First-principles data

r2SCAN run on beta-Si3N4, V_Si, -2 charge state, on the 3-fold coordinated N site (N–Si = 1.73 Å) finished: Bader charge on a single N atom at 2.8 Å from the defect centre, the higher of 2 distinct values there = -1.56 e, 4-atom average of the N net atomic charge (Bader) at 2.9 Å from the defect center = -2.31 e, 2-atom average of the N net atomic charge (Bader) at 3.2 Å from the defect center = -2.32 e, 2-atom average of the Si net atomic charge (Bader) at 3.2 Å from the defect center = 3.07 e, 2-atom average of the Si net atomic charge (Bader) at 4.1 Å from the defect center = 3.07 e, N Bader charge (one atom, 4.6 Å from the defect center) = -2.32 e